{"formula": "a single Pt adatom on Si(111), with one CH3 on each top Si atom", "case": "including any reaction with the surface", "xc": "HSE06+D3(BJ)//r²SCAN+rVV10", "remark": "the same calculation in r2SCAN+rVV10 missed its lab check; includes a reaction with the surface", "atomic binding energy to the surface, referenced to the atom in vacuum (positive if bound) [eV]": 3.74}
{"formula": "single W adatom on TiN(111) with 1 ML of F occupying the sites of the next N layer", "case": "before reaction with the surface", "xc": "r²SCAN+rVV10", "remark": "this method missed its lab check; rests on an intact structure that is metastable against reacting with the surface; an idealized termination", "atomic binding energy to the surface, referenced to the atom in vacuum (positive if bound) [eV]": 0.23}